amorphous InGaZnO4, O atom (bonded to 1 In and 2 Ga; 3.53 Å from the defect) at an O vacancy (charge 0; the missing O was bonded to 1 In and 2 Ga; nearest metals Ga at 1.6 Å, Ga at 1.8 Å, In at 2.3 Å, Zn at 2.9 Å and Zn at 3.0 Å) | LAK on r2SCAN geometries (remark: such values missed their lab check; a learned potential made the glass) | nuclear quadrupole coupling constant C_Q of ¹⁷O 5.38 MHz
amorphous HfO2 surface at a coverage of 6.7 OH per nm², F atom (bonded to Hf of the surface; accepting an H bond from O) of reacted HF (split into F (on Hf) and H (on O)), coverage 0.84 per nm² | PBEsol ΔSCF on r2SCAN+rVV10 geometries (remark: its lab check passed, but had no case like this; one small patch, and a learned potential made the glass; other products may be lower) | F 1s XPS binding energy referred to the vacuum level of the surface before adsorption and calibrated to a single measured peak 688.76 eV
alpha-quartz SiO2 (P3_221), C_Si–H_i center, charge 0, spin 1/2, about C1 symmetry, nucleus: Si with 4 O at 1.61 to 1.65 Å, 2.66 Å from the atom with the most spin | PBEsol on HSE06 geometries (remark: this charge is never the stable one) | site spin magnetisation (Voronoi-cell integration) 0.005 electrons
clean Ru(0001), reaction Zr(NMe2)4 → Zr(NMe2)3* + NMe2* (Zr(NMe2)4 = tetrakis(dimethylamido)zirconium), 1.01 nm² cell | RPBE//r2SCAN+rVV10 (remark: r2SCAN+rVV10 missed its lab check on barriers; crowded by its periodic images) | activation energy from the adsorbed state 0.59 eV | TS energy relative to separated reactants 0.85 eV
diamond cubic Si, Ge_Si–Te_Si center, charge +2 | r2SCAN meta-GGA (remark: such values missed their lab check; one k-point can split like atoms by about 0.3 eV; the frozen core may make Si's shifts 10 to 20% too large) | ΔEB(Si 2p) relative to the perfect crystal (initial state, mean of 3 atoms 3.0 Å from the defect centre) 0.70 eV | ΔEB(Si 2p) relative to the perfect crystal (initial state, mean of 3 atoms 3.3 Å from the defect centre) 1.31 eV | ΔEB(Si 2p) relative to the perfect crystal (initial state, mean of 4 atoms 4.0 Å from the defect centre) 0.54 eV | ΔEB(Si 2p) relative to the perfect crystal (initial state, mean of 2 atoms 4.1 Å from the defect centre) 0.63 eV | ΔEB(Si 2p) relative to the perfect crystal (initial state, mean of 3 atoms 4.8 Å from the defect centre) 0.45 eV | Si 2p XPS binding energy shift from the pristine host (initial-state approximation, one atom 5.1 Å away from the defect center) 0.61 eV
amorphous Si3N4 surface with 4.3 NH2 nm⁻² and 4.3 NH nm⁻², reaction [C4H8O]* + Ru(dmbd)(CO)3 → [C4H8O]Ru(dmbd)(CO)2* + CO (Ru(dmbd)(CO)3 = tricarbonyl(2,3-dimethylbutadiene)ruthenium) at a full inhibitor layer of butanal (bound by butanal → C4H8O*; 0.9 per nm²), 1.16 nm² cell, gas at 10 Pa | transition-state theory on HSE06-D3(BJ)//r2SCAN+rVV10 (remark: not checked against measurements; a spectator ligand has slipped on or left its metal; its edge-sharing tetrahedra may be unusually reactive; no saddle was found; one patch of a glass that a learned potential made; the products lie above the transition state; the slab has a lower form; with estimated vibrations) | log10 of the site-normalised net rate (s⁻¹) at 150 °C, parallel reactions not considered -21.4 | log10 of the site-normalised net rate (s⁻¹) at 250 °C, parallel reactions not considered -17.2 | log10 of the site-normalised net rate (s⁻¹) at 350 °C, parallel reactions not considered -14.4
clean Mo(110), C atom (bonded to H, 2 C and Ru; one of 3 alike) of intact adsorbed (2,4-dimethylpentadienyl)(ethylcyclopentadienyl)ruthenium, coverage 0.89 per nm² | r2SCAN+rVV10 (remark: partly dissociated, with a bond stretched by over 18%) | internuclear distance of the carbon-hydrogen bond 1.09 Å | minimum C–C bond length 1.43 Å | longest C-C bond distance 1.49 Å | internuclear distance of the carbon-ruthenium bond 2.20 Å | vertical offset Δz from the highest non-H atom of the pre-adsorption surface 2.9 Å